First-principles data

An isolated sheet of Sn$_3$Pt$_2$S$_{10}$ [C2/m, no. 12] (thickness 1 layer) was studied in mBEEF (remark: doubtful: it includes the strain energy of another functional's geometry), where its formation energy from the elements equals -0.43 eV/atom.

Within r2SCAN, an iodine-on-selenium substitution (ISe) (site 1 of 2) in ordered PbS$_{0.25}$Se$_{0.75}$ [Cmmm, no. 65] (on 1 of 12 sublattice sites) is found to have a calculated E$_{LUMO}$ − E$_{HOMO}$ of 0.000 eV.

Within HSE06, a (0001)-oriented Ta$_3$Te$_4$ surface [P6$_3$/m, no. 176] (7.1-Å-thick slab) is found to have a density of states within about 0.2 eV of the Fermi energy of 0.310 states/eV per atom.

Within PBEsol, a (11-20)-oriented SrAl$_2$ surface [P6/mmm, no. 191] (13.9-Å-thick slab) (remark: doubtful: the reference from which the result counts may be unsound) is found to have a γ$_{surf}$ of 1.11 J m⁻².

A neutral Pd-on-Cu antisite in ScPdCu [Cmcm] (36-atom cell, from the pure elements) was studied in PET-OMat-S (machine-learned potential), where its ΔE$_f$ equals -0.71 eV.

A sheet of Na2ZrCl6 [R-3] (2 layers) was studied in rVV10 (remark: doubtful: the result may have an error that comes from the set-up or the analysis), where its electron band mass equals 2.60 mₑ.

a (001)-oriented AlP surface [P4$_2$/mnm, no. 136] (15.6-Å-thick slab) was studied in PBEsol+D3(BJ), where its electron affinity equals 4.04 eV.

Within r2SCAN, a neutral platinum antisite on the arsenic site (PtAs) (site 3 of 3) in La$_2$MnPt$_3$As$_4$ [P-4m2, no. 115] (30 atoms per supercell) (remark: not the ground state) is found to have an average outward displacement of the defect's nearest neighbors of 0.148 Å and a largest displacement of a host atom of 0.289 Å.

A hafnium-on-tantalum substitution (HfTa) in TaPd$_2$ [Immm, no. 71] (on 1 of 9 sublattice sites) was studied in HISS, where its density of states within about 0.4 eV of the Fermi energy equals 0.440 states/eV per atom.

Within r²SCAN+SOC, a neutral tellurium vacancy (VTe) (site 5 of 8) in ordered Cd$_{0.375}$Hg$_{0.625}$Te [Cm, no. 8] (32-atom simulation cell, with respect to the elemental phases) (remark: doubtful: it includes the strain energy of another functional's geometry) is found to have a ΔE$_f$ of 1.99 eV.

Within LDA, Ag2Au6Ga2Sb [Cm] is found to have an atomic volume of 17.1 A^3/atom.

a (001)-oriented ScGaO$_3$ surface [C2/c, no. 15] (7.9-Å-thick slab) was studied in HSE06, where its ionization energy equals 7.25 eV.

Ag$_3$Cu$_2$Al$_3$ [P3m1, no. 156] was studied in EAM (force field), where its atomic volume equals 15.8 A^3/atom.

Within HISS, an isolated sheet of YSiTe$_3$ [P-31m, no. 162] (2L) is found to have an electron band mass of 0.32 mₑ.

An aluminum-on-palladium substitution (AlPd) in PdSnSe$_3$ [C2/m, no. 12] (on 1 of 6 sublattice sites) was studied in r2SCAN (remark: doubtful: it includes the strain energy of another functional's geometry), where its energy of substitution equals 0.00 eV.

Within vdW-DF-cx, HfSe3 [P21/m] is found to have a calculated largest E$_g$ near the Fermi energy of 0.336 eV and a calculated E$_{LUMO}$ − E$_{HOMO}$ of 0.336 eV. Experimentally, HfSe3 (P21/m) has an optical gap of 1.02 eV (ZrSe3 type, diffuse reflectance spectroscopy).

a (100)-oriented B$_2$NP surface [P-4m2, no. 115] (13.0-Å-thick slab) was studied in PBEsol+D3(BJ) (remark: doubtful: the gap is so narrow that the bands may be crossed or inverted), where its calculated band gap E$_g$ equals 0.13 eV.

MgAg2SiS4 [Fmm2] was studied in PBEsol, where its electron band mass equals 0.22 mₑ.

a (010)-oriented MnZnF$_4$ surface [P2$_1$/c, no. 14] (4.8-Å-thick slab) was studied in SOGGA (remark: not the ground state), where its ionization energy equals 5.92 eV.

Within r²SCAN+rVV10, SrMg$_3$Cu [P2$_1$/m, no. 11] is found to have a formation energy from the elements of -0.02 eV/atom.

An isolated sheet of ordered In$_{0.5}$Ga$_{0.5}$Se [Imm2, no. 44] (thickness 1 layer) was studied in HSE06+D3, where its ionization energy equals 6.27 eV.

Within r²SCAN+D3(BJ), a zirconium-on-hafnium substitution (ZrHf) in ScHfTe$_4$ [P2/m, no. 10] (on 1 of 4 sublattice sites) is found to have a unit cell dimension a of 6.638 Å, a b lattice parameter of 3.974 Å, a cell parameter along the c axis of 6.899 Å, a doped-site bond distance d$_{avg}$, averaged over the 6 nearest neighbours of 2.891 Å and a relative change in volume per atom of 0.067 %.

a (110)-oriented IrRh$_3$ surface [Pmmm, no. 47] (4.4-Å-thick slab) was studied in HSE06 (remark: doubtful: it includes the strain energy of another functional's geometry), where its γ$_{surf}$ equals 2.37 J m⁻².

WMo$_2$Co$_2$ [I4mm, no. 107] was studied in PET-OMat-S (machine-learned potential), where its Voigt–Reuss–Hill shear modulus equals 80.09 GPa, its modulus of elasticity (Hill average) equals 216.0 GPa, its second-order elastic constant C$_{11}$ equals 307.1 GPa, its second-order elastic constant C$_{12}$ equals 238.7 GPa, its second-order elastic constant C$_{13}$ equals 160.9 GPa and its second-order elastic constant C$_{33}$ equals 399.4 GPa.